The (F_O–As_Si) defect complex in α-quartz SiO2 [P3221, #154] (charge +1, spin 1/2, about C1 symmetry, nucleus: O with 2 Si at 1.64 Å, 2.59 Å from the atom with the most spin) was studied in HSE06 hybrid DFT (remark: this charge is never the stable one), where its isotropic ¹⁷O HFCC equals -81.4 MHz, its anisotropic part b of the ¹⁷O hyperfine interaction (A∥ = a_iso + 2b) equals -17.8 MHz, its Voronoi atomic spin population ρ equals 0.115 electrons, its s-orbital spin population in the atom's PAW sphere equals 0.010 electrons and its net p-electron spin within the atom's projector augmented-wave sphere equals 0.087 electrons.

A Ga atom (with a share of the trapped electrons; neighbours O at 1.92, 1.93 and 1.94 Å; nearest metal Zn at 2.46 Å; 1.74 Å from the defect) at an O vacancy (charge 0; the missing O was bonded to 1 In, 1 Ga and 1 Zn; nearest metals Zn at 1.5 Å, Ga at 1.7 Å, In at 2.7 Å, Zn at 3.2 Å and Zn at 3.4 Å) in amorphous multicomponent oxide with In, Ga and Zn cations in a mole ratio of 5:1:6 was studied in r2SCAN ΔSCF (remark: not checked against measurements; a learned potential made the glass; it may ionize in a larger cell), where its Ga 2p XPS binding energy shift vs. the mean over Ga atoms in the defect-free film equals -0.90 eV.

the gas-phase reaction Pt(CO)3(SMe2) → Pt(CO)3 + Me2S was studied in ωB97M-V//PBE0-D3(BJ) (remark: not checked against measurements), where its bond strength as the dissociation enthalpy at T = 298 K equals 36.3 kJ mol⁻¹, its reaction Gibbs energy, ΔrG, at T = 298 K and p = 1 bar equals -7 kJ mol⁻¹, its reaction Gibbs energy, ΔrG, at T = 500 K and p = 1 bar equals -39 kJ mol⁻¹ and its reaction Gibbs energy, ΔrG, at T = 700 K and p = 1 bar equals -71 kJ mol⁻¹.

Within transition-state theory on CCSD(T)//PBE0-D3(BJ), the gas-phase reaction Rh(iPr-amd)(CO)2 + NH3 → Rh(NH2)(CO)2 + HiPr-amd (iPr-amd: N,N'-diisopropylacetamidinato) (remark: not checked against measurements; the saddle lies below the separated products; the barrier from the reactants' complex may be much higher) is found to have a log10 of the pseudo-first-order rate constant in s⁻¹ at 100 Pa of co-reactant and 200 °C of -7.4, a log10 of the pseudo-first-order rate constant in s⁻¹ at 100 Pa of co-reactant and 300 °C of -4.4 and a log10 of the pseudo-first-order rate constant in s⁻¹ at 100 Pa of co-reactant and 400 °C of -2.3.

Within HSE06 on r2SCAN geometries, an O atom (neighbours Ga at 1.86 Å (which has 4 O), Ga at 1.99 Å (5 O), Zn at 2.04 Å (4 O), Zn at 2.47 Å (4 O); 2.45 Å from the defect) at an O vacancy holding one H (charge +1; as H on metal; the missing O was bonded to 1 Ga and 3 Zn; nearest metals Ga at 1.8 Å, Zn at 2.1 Å, Zn at 2.3 Å, Zn at 2.8 Å and Zn at 2.9 Å) in amorphous InGaZnO4 cooled from the melt at 270 K/ps (remark: such values missed their lab check; a learned potential made the glass) is found to have a ¹⁷O quadrupolar coupling constant C_Q of -3.38 MHz and a quadrupole asymmetry parameter η of 0.75.

Within r2SCAN+rVV10, a free-standing (011) slab of monoclinic (P21/c) HfO2 with 8 cation layers (with 1 × (O replaced by 2 F) on each face per 37 Å² cell) (remark: not checked against measurements) is found to have a surface energy γ (mean of both faces, relative to the crystal and free HF and H2O at 0 K) of 0.49 J m⁻², an excess energy over the bulk monoclinic (P21/c) polymorph and free HF and H2O molecules at 0 K of 143.4 meV per cation, a total-energy change per oxygen atom of the bare film replaced by 2 F, with uptake of HF and release of H2O (exothermic if negative) of -3.468 eV, an absolute value of the vacuum-level discontinuity across the film of 0.00 eV and a Δ(E_vac − E_VBM) relative to the bare film (bulk VBM, mean of the two faces) of 1.95 eV.

the reaction Ir(hfac)(CO)2* → Ir(hfac)(CO)* + CO* on Ir(211) (hfac: hexafluoroacetylacetonate) was studied in rev-vdW-DF2 (remark: this method missed its lab check), where its activation energy (Ea) relative to the adsorbed reactant state equals 0.02 eV and its apparent activation barrier, referenced to the gas-phase reactant equals -4.18 eV.

Within HSE06 hybrid DFT, Ag interstitial near the amorphous HfO2/amorphous In3GaZn2O8 interface (0.5 Å into the amorphous In3GaZn2O8 from interface 2, bonded to 4 O at charge +3, bonded to 3 O + 1 Zn at charge +1) (remark: one site in one model) is found to have a total spin moment in charge state +2 of 1 μ_B, a shortest bond distance from the Ag atom, to a neighbouring O, charge state +2 of 2.055 Å, a Q(Ag) from IAO analysis, charge state +2 of 1.06 e and a maximum on-site spin moment from Hirshfeld partitioning, on Ag, charge state +2 of 0.44 μ_B.

The reaction Ru(tmm)(CO)3 → Ru(tmm)(CO)2* + CO* (Ru(tmm)(CO)3 = tricarbonyl(trimethylenemethane)ruthenium) at a full inhibitor layer of pyridine (bound by pyridine → C5H4N* + ½ H2; 4.7 per nm²) on bare W(110) (1.48 nm² cell) was studied in r2SCAN+rVV10 (remark: an unconfirmed saddle; the inhibitors move aside, over an unknown barrier), where its transition-state Bader charge of the reacting W atom equals 0.27 e, its transition-state Bader charge of the reacting Ru atom equals 0.82 e and its transition-state Bader charge of the reacting C atom equals 1.14 e.

Within ωB97M-V//ωB97X-D3(BJ), the gas-phase dissociative ionization e⁻ + B(allyl)Me2 → BMe2⁺ + allyl + 2 e⁻ (remark: not checked against measurements) is found to have a thermochemical threshold at 0 K of 9.65 eV.

Within scalar-relativistic r2SCAN, an isolated pair of neutral Sc and I atoms (lowest electronic state found, positive if the I end is positive) is found to have an electric dipole moment μ(r = 0.6 Å) of -4.59 D, an electric dipole moment μ(r = 0.7 Å) of -2.99 D, an electric dipole moment μ(r = 0.8 Å) of -2.73 D, an electric dipole moment μ(r = 0.9 Å) of -2.99 D, an electric dipole moment μ(r = 1 Å) of -2.63 D and an electric dipole moment μ(r = 1.1 Å) of 0.17 D.

the gas-phase dissociative electron attachment e⁻ + HfCl2(OMe) → HfCl2 + OCH3⁻ was studied in ωB97M-V//ωB97X-D3(BJ) (remark: not checked against measurements), where its thermochemical threshold at 0 K equals 3.62 eV.

CH2C(C)C(C)CO/Ru(0001) was studied in optB88-vdW//rev-vdW-DF2 (remark: the same calculation in rev-vdW-DF2 missed its lab check), where its formation energy relative to CH4(g), H2O(g) and H2(g) equals 7.13 eV.

Within r2SCAN+rVV10, the reaction O(surface) + 1/2 S2(g) → S(surface) + 1/2 O2(g) on pristine m-ZrO2(-111) after substitution of S for 0.8 O/nm² (1.33 nm² cell) (remark: not checked against measurements) is found to have a mean energy of reaction for building up this coverage from zero of 1.19 eV.

Within RPBE//r2SCAN+rVV10, the etch step CH3Cl(g) → CH3 (on 1 O) + Cl (on 1 Al) (CH3Cl breaking its C-Cl bond) on adsorbate-free α-Al2O3(0001) (1.37 nm² cell) (remark: not checked against measurements) is found to have a ΔE‡ relative to the adsorbed state of 1.26 eV, a transition state energy with respect to the separated reactants of 0.91 eV and a barrier height for the reverse reaction of 1.94 eV.

iPr-dad adsorbed on Si-terminated NiSi2(111) (iPr-dad: 1,4-diisopropyl-1,4-diazabutadiene) was studied in optB88-vdW//rev-vdW-DF2 (remark: the same calculation in rev-vdW-DF2 missed its lab check on binding energies), where its Gibbs free energy change on adsorption (harmonic) at 200 °C and 10 Pa equals -1.30 eV, its Gibbs free energy change on adsorption (harmonic) at 300 °C and 10 Pa equals -1.00 eV and its Gibbs free energy change on adsorption (harmonic) at 400 °C and 10 Pa equals -0.69 eV.

Within r2SCAN+rVV10, (Zn, La) co-substituted perovskite SrTiO3 (1 Zn on Ti sites and 2 La on Sr sites per 8 formula units) (lowest arrangement found, stress-free, space group P1, pseudocubic axes a ≤ b ≤ c) (remark: this method missed its lab check; the cell is polar, so this may be a frozen ferroelectric's response; omits the quantum motion that keeps real SrTiO3 non-polar) is found to have a frequency of the a-polarised soft phonon of 123 cm⁻¹, a soft-mode frequency ωs in the b direction of 91 cm⁻¹, a soft-mode frequency along the c axis of 33 cm⁻¹, a ratio of the soft-mode dielectric strength to the ionic permittivity along a of 0.20, a relative contribution of the soft mode to the lattice dielectric constant along b of 0.58 and a soft-mode dielectric strength normalised to the sum over all polar phonons (E ∥ c) of 0.19.

3-layer MoSe2 with AbA BcB AbA stacking (sites lettered from the bottom, anions in capitals, doped by two symmetric gates, carriers at 300 K, atoms held fixed) was studied in rev-vdW-DF2 with spin-orbit coupling (remark: not checked against measurements), where its fraction of carriers in layer 1 from the bottom at a hole density of 3×10¹³ cm⁻² equals 0.22, its fraction of carriers in layer 2 from the bottom at a hole density of 3×10¹³ cm⁻² equals 0.56, its fraction of carriers in layer 3 from the bottom at a hole density of 3×10¹³ cm⁻² equals 0.22, its fraction of carriers in layer 1 from the bottom at a hole density of 1×10¹³ cm⁻² equals 0.20, its fraction of carriers in layer 2 from the bottom at a hole density of 1×10¹³ cm⁻² equals 0.60 and its fraction of carriers in layer 3 from the bottom at a hole density of 1×10¹³ cm⁻² equals 0.20.

Within HSE06 on r2SCAN geometries, the intrinsic SF on (111) in random-alloy ZB Cd0.5Hg0.5Te (without segregation) (remark: the same calculation in r2SCAN missed its lab check) is found to have a stacking-fault energy γSF of 15.6 mJ/m².

Within r2SCAN+rVV10, the reaction O-[C6H11]* + Ru(EtCp)2 → O-Ru(EtCp)* + [C6H11]EtCp (Ru(EtCp)2 = bis(ethylcyclopentadienyl)ruthenium) at a full inhibitor layer of 3-hexyne (bound by hexyne + H* → C6H11*; 2.7 per nm²), less one molecule per cell, on amorphous TiO2 with 4.1 OH per nm² (1.46 nm² cell) (remark: not checked against measurements; an unconfirmed saddle; one patch of a glass that a learned potential made) is found to have an ETS relative to the separated reactants of 1.22 eV and a ΔE‡ (from the adsorbed state) of 2.31 eV.

Within HSE06 ΔSCF on r2SCAN geometries, a Zn atom (neighbours O at 1.88, 1.94, 1.99 and 2.17 Å; nearest metal Zn at 2.91 Å; 2.65 Å from the defect) at an O vacancy (charge +2; the missing O was bonded to 2 Ga and 1 Zn; nearest metals Zn at 2.7 Å, Ga at 2.7 Å, Ga at 3.1 Å, Zn at 3.7 Å and Ga at 3.8 Å) in a-GaZnO (Ga:Zn = 1:1) (remark: not checked against measurements; a learned potential made the glass; without the cell's charged background, about 0.2 eV higher per unit of positive charge) is found to have a Zn 2p XPS binding energy shift vs. the mean over Zn atoms in the defect-free film of 0.21 eV.

The band of the antisymmetric C-H stretch of CH3 bonded to Si (2 modes per cell) at the reacting site after the step SiH3CH3(g) → SiH2CH3* + H* (at the two atoms of one dimer (bare Si and bare Ge)) on bare Si(001) slab with the (2×1) reconstruction (2.4 nm² cell) was studied in r2SCAN+rVV10 (remark: not checked against measurements; this method's intensities are noisy on Si and Ge, and weak ones by twofold or more; the product may have lower forms), where its absolute IR intensity A per cell (E-field perpendicular to the surface) equals 1.7 km/mol.

A Si dangling bond (backed by three Si) (charge +1; 0.8 Å into the Si from the Si/SiO2 interface at the channel's lower face; nearest its centre are Si at 0.0 Å, Si at 2.3 Å and Si at 2.3 Å) in a stack of HfO2/nitrided SiO2/Si(001) was studied in PBEsol on HSE06 geometries (remark: atoms' shifts narrowly missed their lab check; one small model of the interface), where its defect-induced O 1s BE shift without final-state effects (one atom 3.5 Å from the defect center, higher signed value of the 2 site types there) equals 0.25 eV, its defect-induced ΔEB(Si 2p) (initial state, averaged over 2 atoms 3.6 Å from the defect center) equals 0.21 eV, its defect-induced initial-state ΔEB(O 1s) for one atom at a distance of 3.7 Å from the defect center equals 0.02 eV, its defect-induced initial-state ΔEB(O 1s) for one atom at a distance of 3.8 Å from the defect center equals 0.08 eV, its defect-induced initial-state ΔEB(Si 2p) for one atom at a distance of 3.8 Å from the defect center equals 0.18 eV and its defect-induced initial-state ΔEB(Si 2p) for one atom at a distance of 3.9 Å from the defect center equals 0.02 eV.

Within RPBE//rev-vdW-DF2, splitting of chemisorbed CNH into adsorbed CN and a hydrogen adatom on Si-terminated NbSi2(10-12) (remark: the surface itself rearranges) is found to have an activation energy (Ea) relative to the adsorbed reactant state of 1.41 eV.

Within ωB97M-V//ωB97X-D3(BJ), the gas-phase reaction Hf(CH3)2Cp2 + Si(OH)(OSiH3)3 → Hf(CH3)Cp2(OH) + Si(CH3)(OSiH3)3 (second reactant: a molecular model of a lone silanol; surface modeled: silica) (remark: not checked against measurements) is found to have an enthalpy of activation at 298 K (singlet pathway, from separated reactants) of 46.7 kJ mol⁻¹.

Within HSE06 hybrid DFT, strontium- and zirconium-codoped wurtzite AlN, with 25% and 25% of cation sites occupied, respectively (stress-free, one quasi-random Al24Sr12Zr12N48 cell, single domain) (remark: not checked against measurements) is found to have a piezoelectric coefficient e33 of 1.86 C/m2, a piezoelectric coefficient e31 of -0.42 C/m2, a piezoelectric coefficient e15 of -0.32 C/m2 and an e31,f of -1.69 C/m2.

Within PBEsol + non-self-consistent spin-orbit coupling on rescaled r2SCAN geometries, a freestanding 2.97 nm thick membrane with (101) surface orientation, made of WSi2 [I4/mmm, #139] (30 atomic layers, both faces Si-terminated and cut 0.99 Å above the next W layer, 300 K, current along [1-1-1]) (remark: not checked against measurements) is found to have a Sharvin conductance per unit width with EF shifted by -0.2 eV of 10.0 G₀/nm, a Sharvin conductance per unit width with EF shifted by -0.1 eV of 9.42 G₀/nm, a Sharvin conductance per unit width with EF shifted by +0.1 eV of 8.12 G₀/nm and a Sharvin conductance per unit width with EF shifted by +0.2 eV of 6.87 G₀/nm.

the reaction MoBr4(g) + 8 SiH2Cl2(g) → MoSi2(s) + 4 SiCl4(g) + 2 SiBr2(g) + 8 H2(g) was studied in ωB97M(2) with measured sublimation enthalpies and rev-vdW-DF2's formation energy of the solid (remark: the same calculation in ωB97M-V missed its lab check), where its ΔHr at 298 K equals -1.76 eV.

Within optB88-vdW//rev-vdW-DF2, SiH4 on the Si-terminated TiSi2(111) slab (Strukturbericht C54, initial Ti adatom density 17.6 per nm²) (1.36 nm² cell) (remark: the same calculation in rev-vdW-DF2 missed its lab check on clean surfaces; an adsorbed state may be short-lived; it may split as it lands) is found to have an adsorption energy ΔE_ads (exothermic negative) of -0.48 eV.

the aqueous cleavage of the Hf-O bond of Hf(OH)3-OZr(OH)3 (a cluster model of doped or mixed HfO2) by H3PO4 (3 further explicit waters, etchant at 1 mol/L, a path on which the metal first binds the new group) was studied in B3LYP-D4/C-PCM (remark: this method missed its lab check; rough, as its top isn't a saddle; B3LYP-D4 and ωB97M-V disagree, so the saddle may be misplaced; the metal has fewer neighbors than in many solids, so may react far more easily than its film; the metal may hold too few waters; ωB97M-V's barriers on metals are below measured ones; forms with a further bridge, which can be much lower, were left out), where its ΔG(lower → upper point) at T = 25 °C using the barrier-determining pair from ωB97M-V equals 60.1 kJ mol⁻¹.

the first transition state in the aqueous cleavage of the Ge-O bond of GeH(GeH3)2-OH (a cluster model of germanium) by HF2⁻ (3 further explicit waters, etchant at 1 mol/L, associative path; at this point: Ge-F forms and 2 H transfers) was studied in ωB97M-V/SMD//B3LYP-D4, where its Ge-O Wiberg bond order (bond to the leaving group) equals 0.63, its intrinsic atomic orbital (IAO) charge on the Ge center equals 0.55 e, its IAO charge on the leaving O equals -0.83 e and its Wiberg bond index (WBI) for the incipient Ge–F bond equals 0.09.

W at the Σ11 (113)[1-10] STGB in fcc Cu (substituting for Cu, 3.14 solute atoms per nm²) was studied in LAK + Landauer transport (remark: the same calculation in r2SCAN missed its lab check on pure metals' clean boundaries; may not be converged), where its solute-induced increase in specific grain boundary resistance equals 1.02 fΩ m², its specific resistance equals 1.09 fΩ m², its mean electron reflectivity equals 55.1 % and its Landauer conductance per unit cross-sectional area equals 0.5075 ×10¹⁵ S/m².